Calculated properties

monoclinic K3GaSe3 in No. 14, -4.5% biaxial (010) strain at constant perpendicular cell length
functional: WC
computed smallest direct gap: 2.418 eV

orthorhombic KScHf2O6 in No. 38, cell parameters taken from KScTi2O6
functional: r2SCAN
remark: doubtful
electron band mass: 2.27 m0

rhombohedral Eu2SSe in No. 166
functional: PBEsol
remark: doubtful
density of states within about 0.2 eV of the Fermi energy: 0.553 states/eV per atom
spin polarisation of the electronic states near the Fermi level: 83.68 %

trigonal TaMoSTe3 in No. 156, under +2.25% shear between [1-100] and [0001]
functional: LDA+SOC
density of states within about 0.2 eV of the Fermi energy: 0.550 states/eV per atom

orthorhombic YAlBN3 in No. 63
functional: rev-vdW-DF2
harmonic mean of the directional hole effective masses: 0.894 m0

tetragonal PbSnTi2O6 in No. 123
functional: MACE-MPA-0 (machine-learned potential)
second-order elastic constant C44: 87.91 GPa
polycrystalline Poisson's ratio ν (Hill average): 0.295
longitudinal sound velocity v_l (polycrystalline): 6.545 km/s
polycrystalline shear wave velocity: 3.531 km/s
Debye temperature from elastic constants: 506.6 K

rutile VO2, -1.5% [001] uniaxial strain
functional: PBEsol
total magnetic moment per atom: 0.3 Bohr magnetons per atom

rhombohedral Al2AsSb in No. 160, under +3% shear between [1-100] and [0001]
functional: PBE+D3(BJ)
remark: without LO-TO splitting
highest phonon wavenumber at q = 0 (without LO–TO splitting): 362 cm-1

orthorhombic BeVMn in No. 40, +1.5% biaxial (001) strain at constant perpendicular cell length
functional: PBEsol
density of states within about 0.4 eV of the Fermi energy: 0.876 states/eV per atom
direction-averaged in-plane stress σ_ip (positive for tension): 7.189 GPa

rhombohedral TlGaPAs in No. 160, cell parameters taken from InGaPAs
functional: PBE
computed electronic band gap: 0.0 eV

hexagonal CsMnI3 in No. 194, (0001)-plane biaxial strain: -1.2%
functional: CHGNet 0.3.0 (machine-learned potential)
E_strain: 0.695 meV/atom
direction-averaged in-plane stress σ_ip (positive for tension): -0.215 GPa

cubic TiP in No. 225
functional: AM05
B_0: 149 GPa

trigonal Bi5SbSe6 in No. 156
functional: GFN1-xTB (tight binding)
remark: without LO-TO splitting
highest phonon wavenumber at q = 0 (without LO–TO splitting): 223 cm-1

cubic BaCaMn2O6 in No. 225
functional: PBEsol
remark: not the ground state
total magnetic moment per atom: 0.6 Bohr magnetons per atom

hexagonal NaLiS2 in No. 194, (0001)-plane biaxial strain: +1.5%
functional: RPBE
volume: 22 A^3/atom

PbSi3C2Ge2 in Cm
functional: PBE
mean first-shell distance at the Pb site: 2.465 angstrom